Simulation summary

[r²SCAN] tetragonal Ta5Mo3 (P4/mmm): DOS within ~0.2 eV of EF = 0.905 states/eV per atom
[GGA-PBEsol] orthorhombic ordered Mg0.5Hg0.5Te (Pmn21): formation energy = -0.48 eV/atom
[GGA-PBEsol] ScHfAs (P4/nmm) (remark: without LO-TO splitting): highest Γ-point phonon frequency = 243 1/cm
[HSE12s+SOC] orthorhombic PdNiPtSi2 (Pmc21), biaxial ε∥ = -1.2%, (100) plane: DOS within ~0.2 eV of EF = 0.102 states/eV per atom
[r²SCAN] BiOI, free-standing 2D crystal, in-plane εxx = εyy = +1.5%: electron effective mass = 0.19 m₀
[r²SCAN] orthorhombic HfMnCoPt (Pmmm) (remark: doubtful: it relaxed to a cell whose proportions differ from the given one's by over 8%): net magnetization = 1.31 μ_B/atom
[LDA] Hf3PtTe8 (P-3m1): theoretical band-gap energy = 0.00 eV
[SCAN] tetragonal Ca3W2N6 (I4/mmm), biaxial ε∥ = +2%, (001) plane: theoretical band-gap energy = 0.00 eV